When Ga<sub>3</sub>AlP<sub>2</sub>Sb<sub>2</sub> (Pm) is calculated with r2SCAN (remark: doubtful: the gap is so narrow that the bands may be inverted), the electron band mass is 0.12 m0.

When CaS<sub>2</sub>C<sub>2</sub>O<sub>6</sub>F<sub>6</sub> (R-3) is calculated with LDA (remark: doubtful: it relaxed to a cell whose proportions differ from the given one's by over 8%), the electron band mass is 1.02 m0.

We ran PBEsol on Zn4TeSSe2 (#6) and found that its electron band mass is 0.11 m0.

We ran PBEsol on CsRbCd2OSe2 (P-1) and found that its electron band mass is 0.20 m0.

We ran rSCAN on Pb<sub>6</sub>Se<sub>5</sub>Te (P-3m1) (remark: doubtful) and found that its electron band mass is 0.16 m0.

When AgGaSTe (Cc) is calculated with LDA, the electron band mass is 0.06 m0.

We ran PBEsol on Na<sub>2</sub>GaBO<sub>4</sub> (I-4) and found that its electron band mass is 0.43 m0.

We ran r2SCAN on SrCaLa<sub>2</sub>Ag<sub>2</sub>Te<sub>6</sub> (Pm) and found that its electron band mass is 0.43 m0.

When KNa2Au3P2 (R-3m) is calculated with PBEsol (remark: doubtful: the gap is so narrow that the bands may be inverted), the electron band mass is 0.22 m0.

We ran HSE06 on SnGeBi4Te8 (P2/m) and found that its electron band mass is 0.14 m0.

We ran HISS+SOC on a sheet of CuSe2Cl (P21/c) (1 layer) and found that its electron band mass is 1.18 m0.

We ran rSCAN on CsNaPo (P4/nmm) and found that its electron band mass is 0.20 m0.

We ran MS2 on Ga<sub>2</sub>TeSe (P3m1) and found that its electron band mass is 0.14 m0.

We ran r2SCAN+rVV10 on Sc3BiSe4TeS (Cm) and found that its electron band mass is 1.00 m0.

We ran HISS on a sheet of ZrS2Br2 (P-1) (1 layer) and found that its electron band mass is 2.94 m0.

We ran PBEsol on Mg<sub>4</sub>W<sub>3</sub>TeO<sub>16</sub> (C2) and found that its electron band mass is 1.60 m0.

When KYSiSe<sub>4</sub> (P2<sub>1</sub>) is calculated with r2SCAN, the electron band mass is 1.04 m0.

We ran HISS on lithium strontium arsenide (Li<sub>4</sub>SrAs<sub>2</sub>) (R-3m) and found that its electron band mass is 0.38 m0.

We ran r2SCAN on LaBiPbSnO6 (R3) and found that its electron band mass is 0.84 m0.

We ran WC on Zn2MgCdS3Se (Pm) and found that its electron band mass is 0.16 m0.

We ran PBEsol on potassium lead tribromide (Cmcm) and found that its electron band mass is 0.46 m0.

We ran r2SCAN+D3(BJ) on a sheet of GaCl (C2/m) (4 layers) and found that its electron band mass is 0.50 m0.

We ran r2SCAN+D3(BJ) on scandium(III) selenide (R-3m) and found that its electron band mass is 0.63 m0.

When Al4PAsSb2 (P3m1) is calculated with HISS, the electron band mass is 0.23 m0.

When cesium strontium antimonide (CsSrSb) (P4/nmm) is calculated with PBEsol, the electron band mass is 0.22 m0.

We ran r2SCAN on lanthanum tantalum niobium oxide (La<sub>2</sub>TaNbO<sub>8</sub>) (C2) and found that its electron band mass is 2.84 m0.

We ran HSE06+D3(BJ) on a 2D form of Hf<sub>3</sub>TiS<sub>3</sub>Se<sub>5</sub> (Pm) (N = 2 layers) and found that its electron band mass is 0.41 m0.

When Rb<sub>3</sub>NbSeSTe<sub>2</sub> (Cm) is calculated with LDA, the electron band mass is 0.91 m0.

When a 2D form of Sb<sub>2</sub>SSe<sub>2</sub> (R3m) (N = 3 layers) is calculated with TASK, the electron band mass is 0.17 m0.

When Cu2Al2SeTe3 (Cm) is calculated with r2SCAN, the electron band mass is 0.18 m0.

We ran PBEsol on Mg<sub>2</sub>Ge<sub>2</sub>SbAs<sub>2</sub>P (C2) and found that its electron band mass is 0.09 m0.

When CsRb3Sc4S8 (R3m) is calculated with SG4, the electron band mass is 0.74 m0.